{"compound": "Cr₂Al", "space_group": "I4/mmm, No. 139", "method": "r2SCAN", "mean vibrational frequency [cm^-1]": 258, "Debye temperature ΘD based on the mean phonon frequency ⟨ω⟩ [K]": 495, "largest frequency gap in the phonon band structure [cm^-1]": 13, "zero-point energy [meV per atom]": 48.0, "specific heat capacity at constant volume cV (T = 298 K) [J g⁻¹ K⁻¹]": 0.500}
{"compound": "In₃AlN₄", "space_group": "Cm, No. 8", "method": "r2SCAN", "powder d_eff [pm/V]": 22.6, "max. d_SHG (all polarizations parallel) [pm/V]": 34.1, "nonlinear optical Miller delta δM [pm/V]": 0.119}
{"compound": "MnPd3O8", "space_group": "R-3m", "method": "r2SCAN", "vibrational free energy F_vib at T = 50 K [meV per atom]": 79, "vibrational free energy F_vib at T = 100 K [meV per atom]": 78, "vibrational free energy F_vib at T = 200 K [meV per atom]": 72, "vibrational free energy F_vib at T = 298 K [meV per atom]": 60, "vibrational free energy F_vib at T = 600 K [meV per atom]": -10, "vibrational free energy F_vib at T = 1000 K [meV per atom]": -157}
{"compound": "In₄AsP₃", "space_group": "P-43m, No. 215", "system": "p-type transport", "method": "HSE06 with spin–orbit coupling", "thermopower S with 1e+18 carriers/cm³ at 900 K [μV/K]": 659, "thermopower S with 1e+19 carriers/cm³ at 900 K [μV/K]": 464, "thermopower S with 1e+20 carriers/cm³ at 900 K [μV/K]": 274, "thermopower S with 1e+21 carriers/cm³ at 900 K [μV/K]": 117}